{"compound": "U4Pd7Ga6", "space_group": "No. 229", "method": "DFT-PBE", "D_calc [g/cm3]": 10.93, "energy above the lowest-energy combination of other phases [meV/atom]": 136, "E_coh [eV atom⁻¹]": 4.29, "electronic density of states at the Fermi level N(EF) [per eV per atom]": 1.78}
{"compound": "K2PdBr4", "space_group": "No. 123", "method": "r2SCAN+rVV10", "D_calc [g/cm3]": 3.68, "energy above the lowest-energy combination of other phases [meV/atom]": -18, "E_coh [eV atom⁻¹]": 3.05, "experiment": "density 3.559 g/cm³"}
{"compound": "CoMnS2", "space_group": "No. 166", "method": "DFT-r2SCAN", "D_calc [g/cm3]": 4.63, "energy above the lowest-energy combination of other phases [meV/atom]": 128, "E_coh [eV atom⁻¹]": 4.15}
{"compound": "Li3GeVO5", "space_group": "No. 12", "method": "r2SCAN+U+rVV10", "D_calc [g/cm3]": 4.32, "energy above the lowest-energy combination of other phases [meV/atom]": 41}